* hexagonal ordered Ta0.5Nb0.5C (No. 174), (10-10) plane strained biaxially by -2%: GGA-PBEsol lattice constant c 5.886 Å, density 10.46 g/cm³, mean distance to the nearest neighbour 2.139 Å, shortest distance from Nb to its first shell of neighbours 2.170 Å, longest distance from Nb to its first shell of neighbours 2.196 Å, strain normal to the (10-10) plane 3.210 %
* Hg2AsI (R3m): GGA-PBEsol (remark: doubtful) lattice constant c 22.86 Å
* hexagonal lutetium aluminum oxide LuAlO3 (No. 194): r²SCAN (remark: doubtful) lattice constant c 11.49 Å [experiment: a = 3.614, c = 10.5 Å]
* Pt2Si (P63/mmc), at 3 GPa: GGA-PBE (remark: doubtful) lattice constant c 6.234 Å